Calculated properties

With rev-vdW-DF2, we obtain for the reaction SiCl4* → SiCl3* + Cl* on Si-terminated Mo3Si(110) precovered with 3.7 PF3 per nm² (1.35 nm² cell) (remark: a lower path may have been missed; DFT didn't follow the whole path) a Si-Cl bond length in the transition state (breaking bond) of 2.24 Å, a ν_imag of the transition state (magnitude, slab frozen) of 119 1/cm, a transition-state net Bader charge of the adsorbate of -0.20 e and a ΔE_ZPE‡ for the forward reaction of -0.02 eV.
Calculations on chlorine loss from adsorbed SiCl2F (SiCl2F* → SiClF* + Cl*) on the Mo/Si-terminated (110) slab of tetragonal MoSi2 with rev-vdW-DF2 yield a Si-Cl bond length in the transition state (breaking bond) of 2.92 Å, a ν_imag of the transition state (magnitude, slab frozen) of 66 1/cm, a transition-state net Bader charge of the adsorbate of -0.62 e and a ΔE_ZPE‡ for the forward reaction of -0.01 eV.